First-principles data

r²SCAN+rVV10 run on SiMe3(NEt2) adsorbed on bare TiN(100), coverage 0.86 per nm², intact (remark: this method missed its lab check) finished: adsorption energy (negative if bound) = -0.98 eV
ωB97M-V//ωB97X-D3(BJ) run on gas-phase DEA channel NbO(OH)2 + e⁻ → NbO(OH)⁻ + OH (remark: not checked against measurements; a ground state's spin is unsure) finished: thermochemical threshold energy at 0 K = 4.27 eV
r²SCAN+rVV10//rev-vdW-DF2 run on Mo(110) with adsorbed cyclo-CH(CH2CH3)CH2CH2CH2CH2CH2 (remark: the same calculation in rev-vdW-DF2 missed its lab check) finished: adsorption energy (negative if bound) = -0.96 eV, formation energy (against CH4(g) and H2(g)) = 4.74 eV
ωB97M-V//r²SCAN+rVV10 run on SiH2 adsorbed on silicon (100)-(2×1) terminated with one H per dimer atom, coverage 0.85 per nm², reacted: its Si on 2 Si, inserted into a surface bond, and in the surface 1 Si-Si bond opened (remark: not checked against measurements; other products may be lower) finished: reactive adsorption energy from the gas (negative if exothermic) = -2.94 eV